Relaxed structures from a DFT study of CF2 adsorbed on bare Ni(100)

They can include metastable forms and reference structures, such as a clean host or a free molecule. Learned potentials proposed many of the starting structures, and made any amorphous part.

A slab (CF2Ni64, net moment 47.6 μB), relaxed in r2SCAN+rVV10 with the first 32 atoms held:
67
Lattice="9.8011 0 0 0 9.8011 0 0 0 22" pbc="T T F"
Ni 1.225 1.225 5
Ni 3.675 1.225 5
Ni 6.126 1.225 5
Ni 8.576 1.225 5
Ni 1.225 3.675 5
Ni 3.675 3.675 5
Ni 6.126 3.675 5
Ni 8.576 3.675 5
Ni 1.225 6.126 5
Ni 3.675 6.126 5
Ni 6.126 6.126 5
Ni 8.576 6.126 5
Ni 1.225 8.576 5
Ni 3.675 8.576 5
Ni 6.126 8.576 5
Ni 8.576 8.576 5
Ni 0 0 6.733
Ni 2.45 0 6.733
Ni 4.901 0 6.733
Ni 7.351 0 6.733
Ni 0 2.45 6.733
Ni 2.45 2.45 6.733
Ni 4.901 2.45 6.733
Ni 7.351 2.45 6.733
Ni 0 4.901 6.733
Ni 2.45 4.901 6.733
Ni 4.901 4.901 6.733
Ni 7.351 4.901 6.733
Ni 0 7.351 6.733
Ni 2.45 7.351 6.733
Ni 4.901 7.351 6.733
Ni 7.351 7.351 6.733
Ni 1.222 1.229 8.486
Ni 3.678 1.229 8.485
Ni 6.128 1.22 8.501
Ni 8.572 1.22 8.501
Ni 1.226 3.675 8.5
Ni 3.674 3.675 8.5
Ni 6.129 3.675 8.504
Ni 8.572 3.676 8.504
Ni 1.222 6.122 8.486
Ni 3.677 6.122 8.485
Ni 6.128 6.131 8.501
Ni 8.572 6.131 8.501
Ni 1.225 8.576 8.494
Ni 3.674 8.576 8.493
Ni 6.12 8.576 8.497
Ni 8.581 8.576 8.498
Ni 0.018 0.014 10.157
Ni 2.449 0.001 10.161
Ni 4.881 0.013 10.156
Ni 2.45 2.443 10.165
Ni 4.904 2.448 10.16
Ni 7.35 2.429 10.17
Ni 9.797 2.449 10.16
Ni 2.449 4.907 10.165
Ni 4.903 4.902 10.16
Ni 7.35 4.922 10.17
Ni 9.797 4.902 10.16
Ni 0.017 7.337 10.157
Ni 2.449 7.349 10.161
Ni 4.881 7.337 10.157
Ni 7.35 7.375 10.271
Ni 7.35 9.779 10.269
C 7.35 8.578 11.726
F 6.283 8.581 12.557
F 8.418 8.581 12.556

A slab (CF2Ni64, net moment 47.2 μB), relaxed in r2SCAN+rVV10 with the first 32 atoms held:
67
Lattice="9.8011 0 0 0 9.8011 0 0 0 22" pbc="T T F"
Ni 1.225 1.225 5
Ni 3.675 1.225 5
Ni 6.126 1.225 5
Ni 8.576 1.225 5
Ni 1.225 3.675 5
Ni 3.675 3.675 5
Ni 6.126 3.675 5
Ni 8.576 3.675 5
Ni 1.225 6.126 5
Ni 3.675 6.126 5
Ni 6.126 6.126 5
Ni 8.576 6.126 5
Ni 1.225 8.576 5
Ni 3.675 8.576 5
Ni 6.126 8.576 5
Ni 8.576 8.576 5
Ni 0 0 6.733
Ni 2.45 0 6.733
Ni 4.901 0 6.733
Ni 7.351 0 6.733
Ni 0 2.45 6.733
Ni 2.45 2.45 6.733
Ni 4.901 2.45 6.733
Ni 7.351 2.45 6.733
Ni 0 4.901 6.733
Ni 2.45 4.901 6.733
Ni 4.901 4.901 6.733
Ni 7.351 4.901 6.733
Ni 0 7.351 6.733
Ni 2.45 7.351 6.733
Ni 4.901 7.351 6.733
Ni 7.351 7.351 6.733
Ni 1.225 6.126 8.433
Ni 1.224 1.225 8.496
Ni 3.671 1.225 8.501
Ni 6.129 1.225 8.496
Ni 8.579 1.225 8.504
Ni 1.223 3.666 8.478
Ni 3.681 3.69 8.498
Ni 6.124 3.687 8.502
Ni 8.575 3.67 8.485
Ni 3.691 6.126 8.508
Ni 6.119 6.126 8.526
Ni 8.571 6.126 8.48
Ni 1.223 8.586 8.479
Ni 3.681 8.562 8.498
Ni 6.124 8.565 8.502
Ni 8.575 8.582 8.486
Ni 4.897 0.009 10.159
Ni 4.897 2.441 10.159
Ni 0.007 2.464 10.161
Ni 2.449 2.462 10.153
Ni 7.354 2.458 10.156
Ni 0.009 4.916 10.222
Ni 2.405 4.909 10.2
Ni 7.392 4.894 10.151
Ni 0.009 7.336 10.222
Ni 2.404 7.343 10.199
Ni 7.392 7.357 10.151
Ni 0.007 9.788 10.161
Ni 2.448 9.79 10.153
Ni 7.354 9.793 10.156
Ni 4.892 4.838 10.278
Ni 4.893 7.413 10.279
C 1.207 6.127 11.103
F 4.974 6.125 11.694
F 1.232 6.127 12.456

A slab (CF2Ni64, net moment 39.4 μB), relaxed in rev-vdW-DF2 with the first 32 atoms held:
67
Lattice="9.8913 0 0 0 9.8913 0 0 0 22.2024" pbc="T T F"
Ni 1.236 1.236 5.046
Ni 3.709 1.236 5.046
Ni 6.182 1.236 5.046
Ni 8.655 1.236 5.046
Ni 1.236 3.709 5.046
Ni 3.709 3.709 5.046
Ni 6.182 3.709 5.046
Ni 8.655 3.709 5.046
Ni 1.236 6.182 5.046
Ni 3.709 6.182 5.046
Ni 6.182 6.182 5.046
Ni 8.655 6.182 5.046
Ni 1.236 8.655 5.046
Ni 3.709 8.655 5.046
Ni 6.182 8.655 5.046
Ni 8.655 8.655 5.046
Ni 0 0 6.795
Ni 2.473 0 6.795
Ni 4.946 0 6.795
Ni 7.419 0 6.795
Ni 0 2.473 6.795
Ni 2.473 2.473 6.795
Ni 4.946 2.473 6.795
Ni 7.419 2.473 6.795
Ni 0 4.946 6.795
Ni 2.473 4.946 6.795
Ni 4.946 4.946 6.795
Ni 7.419 4.946 6.795
Ni 0 7.419 6.795
Ni 2.473 7.419 6.795
Ni 4.946 7.419 6.795
Ni 7.419 7.419 6.795
Ni 1.228 1.242 8.571
Ni 3.707 1.234 8.559
Ni 6.185 1.234 8.56
Ni 8.663 1.242 8.571
Ni 1.238 3.709 8.561
Ni 3.71 3.709 8.557
Ni 6.181 3.709 8.557
Ni 8.653 3.709 8.561
Ni 1.228 6.177 8.572
Ni 3.707 6.185 8.559
Ni 6.185 6.185 8.56
Ni 8.663 6.177 8.572
Ni 1.233 8.655 8.568
Ni 3.709 8.655 8.565
Ni 6.182 8.655 8.565
Ni 8.659 8.655 8.568
Ni 2.489 2.461 10.245
Ni 7.402 2.461 10.246
Ni 2.489 4.958 10.245
Ni 7.402 4.958 10.246
Ni 0 0.013 10.264
Ni 4.946 0.002 10.258
Ni 4.946 2.474 10.25
Ni 4.946 4.944 10.25
Ni 0 7.405 10.264
Ni 2.47 7.421 10.257
Ni 4.946 7.416 10.258
Ni 7.421 7.421 10.257
Ni 2.47 9.889 10.256
Ni 7.421 9.889 10.257
Ni 0 2.501 10.366
Ni 0 4.917 10.366
C -0.001 3.709 11.828
F 1.073 3.709 12.666
F 8.815 3.709 12.664

A slab (CF2Ni64, net moment 39.2 μB), relaxed in vdW-DF2 with the first 32 atoms held:
67
Lattice="10.2343 0 0 0 10.2343 0 0 0 22.9724" pbc="T T F"
Ni 1.279 1.279 5.221
Ni 3.837 1.279 5.221
Ni 6.397 1.279 5.221
Ni 8.955 1.279 5.221
Ni 1.279 3.837 5.221
Ni 3.837 3.837 5.221
Ni 6.397 3.837 5.221
Ni 8.955 3.837 5.221
Ni 1.279 6.397 5.221
Ni 3.837 6.397 5.221
Ni 6.397 6.397 5.221
Ni 8.955 6.397 5.221
Ni 1.279 8.955 5.221
Ni 3.837 8.955 5.221
Ni 6.397 8.955 5.221
Ni 8.955 8.955 5.221
Ni 0 0 7.031
Ni 2.558 0 7.031
Ni 5.118 0 7.031
Ni 7.676 0 7.031
Ni 0 2.558 7.031
Ni 2.558 2.558 7.031
Ni 5.118 2.558 7.031
Ni 7.676 2.558 7.031
Ni 0 5.118 7.031
Ni 2.558 5.118 7.031
Ni 5.118 5.118 7.031
Ni 7.676 5.118 7.031
Ni 0 7.676 7.031
Ni 2.558 7.676 7.031
Ni 5.118 7.676 7.031
Ni 7.676 7.676 7.031
Ni 1.268 1.288 8.872
Ni 3.835 1.275 8.854
Ni 6.4 1.275 8.854
Ni 8.967 1.288 8.872
Ni 1.279 3.838 8.861
Ni 3.84 3.838 8.851
Ni 6.395 3.838 8.851
Ni 8.955 3.838 8.861
Ni 1.268 6.388 8.872
Ni 3.835 6.401 8.854
Ni 6.4 6.401 8.854
Ni 8.967 6.388 8.872
Ni 1.274 8.955 8.866
Ni 3.837 8.955 8.862
Ni 6.397 8.955 8.863
Ni 8.96 8.955 8.866
Ni 0 0.018 10.615
Ni 5.117 0.003 10.607
Ni 2.584 2.541 10.587
Ni 7.65 2.541 10.588
Ni 5.117 2.56 10.597
Ni 2.584 5.135 10.587
Ni 5.117 5.116 10.597
Ni 7.65 5.135 10.587
Ni 0 7.658 10.615
Ni 2.555 7.678 10.604
Ni 5.117 7.673 10.607
Ni 7.68 7.678 10.604
Ni 2.555 10.232 10.604
Ni 7.68 10.232 10.604
Ni 0 2.582 10.753
Ni 0 5.094 10.753
C -0.001 3.838 12.225
F 1.091 3.837 13.079
F 9.14 3.838 13.077

A slab (CF2Ni64, net moment 39 μB), relaxed in rev-vdW-DF2 with the first 32 atoms held:
67
Lattice="9.8913 0 0 0 9.8913 0 0 0 22.2024" pbc="T T F"
Ni 1.236 1.236 5.046
Ni 3.709 1.236 5.046
Ni 6.182 1.236 5.046
Ni 8.655 1.236 5.046
Ni 1.236 3.709 5.046
Ni 3.709 3.709 5.046
Ni 6.182 3.709 5.046
Ni 8.655 3.709 5.046
Ni 1.236 6.182 5.046
Ni 3.709 6.182 5.046
Ni 6.182 6.182 5.046
Ni 8.655 6.182 5.046
Ni 1.236 8.655 5.046
Ni 3.709 8.655 5.046
Ni 6.182 8.655 5.046
Ni 8.655 8.655 5.046
Ni 0 0 6.795
Ni 2.473 0 6.795
Ni 4.946 0 6.795
Ni 7.419 0 6.795
Ni 0 2.473 6.795
Ni 2.473 2.473 6.795
Ni 4.946 2.473 6.795
Ni 7.419 2.473 6.795
Ni 0 4.946 6.795
Ni 2.473 4.946 6.795
Ni 4.946 4.946 6.795
Ni 7.419 4.946 6.795
Ni 0 7.419 6.795
Ni 2.473 7.419 6.795
Ni 4.946 7.419 6.795
Ni 7.419 7.419 6.795
Ni 3.709 6.182 8.542
Ni 8.655 6.182 8.506
Ni 1.23 1.236 8.562
Ni 3.709 1.236 8.554
Ni 6.188 1.236 8.562
Ni 8.655 1.236 8.567
Ni 1.244 3.724 8.581
Ni 3.709 3.713 8.565
Ni 6.175 3.724 8.58
Ni 8.655 3.7 8.557
Ni 1.244 6.182 8.558
Ni 6.174 6.182 8.558
Ni 1.243 8.641 8.581
Ni 6.175 8.641 8.581
Ni 3.709 8.651 8.565
Ni 8.655 8.664 8.557
Ni 2.473 0.013 10.252
Ni 4.945 0.013 10.252
Ni -0.001 2.478 10.258
Ni 2.473 2.46 10.252
Ni 4.945 2.46 10.252
Ni 7.419 2.478 10.258
Ni 2.441 4.918 10.29
Ni 4.978 4.918 10.289
Ni 7.444 4.964 10.309
Ni 9.866 4.964 10.309
Ni 2.441 7.447 10.29
Ni 4.977 7.446 10.289
Ni 7.443 7.4 10.309
Ni 9.866 7.4 10.309
Ni -0.001 9.887 10.258
Ni 7.419 9.887 10.258
C 8.655 6.182 11.194
F 3.703 6.177 11.532
F 8.654 6.183 12.561

A slab (CF2Ni64, net moment 39 μB), relaxed in vdW-DF2 with the first 32 atoms held:
67
Lattice="10.2343 0 0 0 10.2343 0 0 0 22.9724" pbc="T T F"
Ni 1.279 1.279 5.221
Ni 3.837 1.279 5.221
Ni 6.397 1.279 5.221
Ni 8.955 1.279 5.221
Ni 1.279 3.837 5.221
Ni 3.837 3.837 5.221
Ni 6.397 3.837 5.221
Ni 8.955 3.837 5.221
Ni 1.279 6.397 5.221
Ni 3.837 6.397 5.221
Ni 6.397 6.397 5.221
Ni 8.955 6.397 5.221
Ni 1.279 8.955 5.221
Ni 3.837 8.955 5.221
Ni 6.397 8.955 5.221
Ni 8.955 8.955 5.221
Ni 0 0 7.031
Ni 2.558 0 7.031
Ni 5.118 0 7.031
Ni 7.676 0 7.031
Ni 0 2.558 7.031
Ni 2.558 2.558 7.031
Ni 5.118 2.558 7.031
Ni 7.676 2.558 7.031
Ni 0 5.118 7.031
Ni 2.558 5.118 7.031
Ni 5.118 5.118 7.031
Ni 7.676 5.118 7.031
Ni 0 7.676 7.031
Ni 2.558 7.676 7.031
Ni 5.118 7.676 7.031
Ni 7.676 7.676 7.031
Ni 3.838 1.282 8.849
Ni 8.955 3.832 8.85
Ni 8.955 6.399 8.777
Ni 1.27 1.281 8.854
Ni 6.405 1.282 8.854
Ni 8.955 1.28 8.864
Ni 1.288 3.855 8.879
Ni 3.838 3.852 8.89
Ni 6.387 3.856 8.881
Ni 1.3 6.383 8.87
Ni 3.838 6.387 8.889
Ni 6.375 6.384 8.869
Ni 1.267 8.947 8.855
Ni 3.838 8.949 8.852
Ni 6.41 8.948 8.855
Ni 8.955 8.962 8.855
Ni 2.539 2.519 10.59
Ni 5.136 2.52 10.59
Ni 7.682 2.571 10.602
Ni 10.228 2.571 10.602
Ni 2.535 7.715 10.592
Ni 5.143 7.716 10.592
Ni 0.001 10.226 10.605
Ni 2.558 10.23 10.593
Ni 5.118 10.231 10.592
Ni 7.676 10.227 10.605
Ni 2.458 5.117 10.736
Ni 5.217 5.123 10.737
Ni 7.713 5.143 10.671
Ni 10.196 5.143 10.671
Ni 7.703 7.653 10.673
Ni 10.208 7.653 10.673
C 8.955 6.4 11.56
F 3.837 5.112 12.144
F 8.953 6.403 12.954
